First-principles data

O vacancy with 2 N in place of 2 O beside it near the interface of amorphous Al2O3 on monolayer MoS2, 1.5 Å into the a-Al2O3 from interface 1 by HISS (remark: one site in one model; a metastable level in HSE06; includes a wider rearrangement of the stack; its depth differs with its charge; the same calculation in HSE06 missed its lab check) → CTL (+3/+2) referenced to the VBM of single-layer MoS2 1.12 eV
(101) face of α-cristobalite (SiO2) bearing 4.9 single silanols (≡Si–OH) per square nanometre, reaction O-H* + AlH3(NMe3) → O-AlH2(NMe3)* + H2 (first ligand exchange), 1.63 nm² surface cell by HSE06-D3(BJ)//r2SCAN+rVV10 (remark: r2SCAN+rVV10 missed its lab check on barriers) → intrinsic activation energy (adsorbed state to transition state) 0.43 eV, barrier height measured from the separated reactants -0.40 eV, back-reaction barrier from the surface-bound products 1.65 eV
bare m-WO3(001) surface, ligand transfer O* + Hacac → O-H* + acac*, which hands acac to a top W atom (originally bonded to 5 O), surface unit cell of 1.08 nm² by HSE06-D3(BJ)//r2SCAN+rVV10 (remark: not checked against measurements; a higher saddle may lie on the way; a lower path may exist; its electronic state is in doubt; the saddle covers only part of the step; the saddle may be that of another motion) → barrier height measured from the adsorbed state 4.28 eV, E_TS − E_separated reactants 3.11 eV, max_(i<j) (E_j − E_i) along the reaction path 4.28 eV
Sb2Te3, primary knock-on tellurium atom, tetradymite, 3 Sb neighbours, 140 atoms, 0 K, r2SCAN+rVV10 lattice, kick ~3° from a bond line, directed toward the bonded atom, 3° off the nearest bond, θ = 53° from c, impact parameter 0.2 Å at the Sb atom 3.0 Å downstream, one simulation after a 35.7 eV kick by r2SCAN molecular dynamics → displacement of the primary knock-on atom from its lattice site at 7.45 fs 0.54 Å, displacement of the primary knock-on atom from its lattice site at 10.58 fs 0.77 Å, displacement of the primary knock-on atom from its lattice site at 15.55 fs 1.10 Å, displacement of the primary knock-on atom from its lattice site at 24.78 fs 1.50 Å, displacement of the primary knock-on atom from its lattice site at 34.33 fs 1.59 Å, displacement of the primary knock-on atom from its lattice site at 53.32 fs 1.57 Å
Ir(CH2CHCH2)3* → Ir(CH2CHCH2)2(CH2CHCH)* + H* on Ir(111) precovered with 5.0 O/nm², 1.61 nm² surface supercell by r2SCAN+rVV10//rev-vdW-DF2 (remark: the same calculation in rev-vdW-DF2 missed its lab check on clean surfaces' barriers; the barrier may be far too high, as the top wasn't joined to the reactant; the barrier may be too low, as DFT didn't follow the whole path; no saddle, as the path falls straight to the products) → E_a along the proposed path (from the adsorbed reactant) 0.17 eV
clean Cu(110) single-crystal surface, ordered monolayer of the carboxylic acid C19H38O2 (R-COOH → RCOO* + ½ H2, R = octadecyl), Γ = 5.58 molecules nm⁻², 1/cell by optB88-vdW on rev-vdW-DF2 geometries (remark: not checked against measurements; a thicker slab binds a little more weakly) → ΔE_rxn per molecule (vs uncoated surface + gas, negative if favourable) -3.27 eV
orthorhombic Ni2Si (space group #62), point defect La(Si), chemical potentials bounded by the elemental phases or spontaneous vacancy formation, competing compounds not considered by optB86b-vdW on r2SCAN geometries (remark: not checked against measurements) → defect formation energy of dissolved La, Ni-rich chemical potentials, bulk La reference 1.52 eV, defect formation energy of dissolved La, Si-rich chemical potentials, bulk La reference 3.13 eV
adsorbed CH3 on a molybdenum (321) surface already covered with 1.2 ethylbenzene molecules per square nanometer, 1.67 nm² cell, PhEt: ethylbenzene by rev-vdW-DF2 (remark: this method missed its lab check on clean surfaces; the clean surface's cell may differ in width) → adsorption energy penalty vs. the clean surface (positive = weaker binding) 0.02 eV